Calculated properties

According to hybrid DFT (HSE06), a Ga-for-Si substitution next to a Cu interstitial defect in alpha-quartz silica (charge -1, spin 1/2, about C1 symmetry, nucleus: Cu with 2 O at 1.96 to 2.29 Å and 1 Si at 2.34 Å, part of the defect and with the most spin) (remark: transition-metal guests' couplings missed their lab check; this charge is never the stable one) has a principal ⁶³Cu hyperfine value (smallest in size) of 3076 MHz, a principal ⁶³Cu hyperfine value (middle in size) of 3116 MHz, a principal ⁶³Cu hyperfine value (largest in size) of 3222 MHz and a core-polarization part of the isotropic ⁶³Cu hyperfine coupling of 11.7 MHz.

At the hybrid DFT (HSE06) level, a La-for-Hf substitution next to a Cu interstitial defect in baddeleyite-type hafnium oxide (charge -1, spin 1/2, about C1 symmetry, nucleus: Cu with 3 O at 1.94 to 2.23 Å and 4 Hf at 2.59 to 2.77 Å, part of the defect and with the most spin) (remark: transition-metal guests' couplings missed their lab check; this charge is never the stable one; much of the isotropic part may be the PAW potential's error; the orbital term is left out, and may be large) shows a principal ⁶³Cu hyperfine value (smallest in size) of 1774 MHz, a principal ⁶³Cu hyperfine value (middle in size) of 1836 MHz, a principal ⁶³Cu hyperfine value (largest in size) of 1926 MHz and a core-polarization part of the isotropic ⁶³Cu hyperfine coupling of 3.00 MHz.